Simulation summary

r²SCAN + T-matrix and Boltzmann transport predicts that Be on Si's site in 3C-SiC (space group F-43m) (charge -1, 1 unpaired electron, no free-carrier scattering, 1e20 defects/cm³) (remark: this method missed its lab check on dopants that give free carriers; leaves out scattering by the defect's spin or reorientation; may not be converged in the phonon mesh) has a phonon thermal conductivity at 300 K with the defect's mass mismatch but unchanged force constants of 419 W/(m K).
r²SCAN + T-matrix and Boltzmann transport gives the Nb_Ga defect in indium gallium zinc oxide (ZnInGaO4) (space group No. 160) (orientationally averaged, ordered configuration, 1×10²⁰ cm⁻³ defects in the +2 charge state, without scattering by free carriers) (remark: this method missed its lab check on dopants that give free carriers; the defect's scattering is probably a little low; the real, disordered material conducts heat much less well) a lattice thermal conductivity at 300 K with a boundary scattering length of 20 nm of 5.11 W/(m K), a lattice thermal conductivity at 300 K with a boundary scattering length of 100 nm of 8.99 W/(m K) and a lattice thermal conductivity at 300 K with a boundary scattering length of 1000 nm of 15.4 W/(m K).
r²SCAN + T-matrix and Boltzmann transport gives the Zr_Al defect in 2H-aluminum nitride (1×10²⁰ cm⁻³ of defects in the +1 charge state, neglecting phonon-carrier scattering) (remark: this method missed its lab check on dopants that give free carriers; the defect's scattering is probably a little low) a lattice thermal conductivity perpendicular to the c axis at 300 K of 142 W/(m K) and a phonon thermal conductivity parallel to the c-axis at T = 300 K of 138 W/(m K).
r²SCAN + T-matrix and Boltzmann transport gives the In_Ga defect in hexagonal gallium nitride (electrically neutral, 1x10^20 defects/cc) (remark: this method missed its lab check) a lattice thermal conductivity perpendicular to the c axis at 300 K of 148 W/(m K) and a phonon thermal conductivity parallel to the c-axis at T = 300 K of 148 W/(m K).
HSE06 (partly with r²SCAN force constants) + T-matrix and Boltzmann transport gives the Pt_C defect in carbon (C) (space group No. 227) (q = -1, S = 3/2, without phonon–carrier scattering, n_def = 1×10²⁰ cm⁻³) (remark: the same calculation in r2SCAN missed its lab check on dopants that give free carriers; leaves out scattering by the defect's spin or reorientation; from a small supercell, whose images affect the defect strongly) a lattice thermal conductivity at 300 K with a boundary scattering length of 20 nm of 63.5 W/(m K), a lattice thermal conductivity at 300 K with a boundary scattering length of 100 nm of 174 W/(m K) and a lattice thermal conductivity at 300 K with a boundary scattering length of 1000 nm of 330 W/(m K).
r²SCAN + T-matrix and Boltzmann transport predicts that P on O's site in beta-Ga2O3 (space group C2/m) (threefold (two tetrahedral Ga neighbors) O site, charge +1, P relaxed off the site, no free-carrier scattering, 1e20 defects/cm³, averaged over directions) (remark: this method missed its lab check on dopants that give free carriers; the defect's scattering is probably a little low) has a lattice thermal conductivity at 300 K with a boundary scattering length of 20 nm of 5.05 W/(m K), a lattice thermal conductivity at 300 K with a boundary scattering length of 100 nm of 7.85 W/(m K) and a lattice thermal conductivity at 300 K with a boundary scattering length of 1000 nm of 12.0 W/(m K).
PBEsol (partly with r²SCAN force constants) + T-matrix and Boltzmann transport gives the H_As defect in zincblende gallium arsenide (space group No. 216) (1E20 defects/cm3 of charge +2, H relaxes away from the ideal site, phonon scattering by carriers not included) (remark: the same calculation in r2SCAN missed its lab check on dopants that give free carriers; the defect's scattering is probably a little low; rough, as an atom is too loosely held to be harmonic) a lattice thermal conductivity at 300 K with a boundary scattering length of 20 nm of 3.88 W/(m K), a lattice thermal conductivity at 300 K with a boundary scattering length of 100 nm of 5.76 W/(m K) and a lattice thermal conductivity at 300 K with a boundary scattering length of 1000 nm of 7.49 W/(m K).
HSE06 (partly with r²SCAN force constants) + T-matrix and Boltzmann transport predicts that Si on In's site in zinc-blende InP (space group F-43m) (charge +1, no free-carrier scattering) (remark: the same calculation in r2SCAN missed its lab check on dopants that give free carriers; the defect's scattering is probably a little low) has a lattice thermal conductivity κL (300 K, 1e17 defects/cm³) of 71.6 W/(m K), a phononic thermal conductivity at 300 K with 1 × 10¹⁸ defects per cubic centimeter of 70.2 W/(m K), a lattice thermal conductivity at 300 K for a defect concentration of 1 × 10¹⁹ cm⁻³ of 60.9 W/(m K), a lattice thermal conductivity at 300 K for a defect concentration of 1 × 10²⁰ cm⁻³ of 33.8 W/(m K) and a lattice thermal conductivity (LTC) with 1 × 10^21 defects/cm^3 at T = 300 K of 13.6 W/(m K).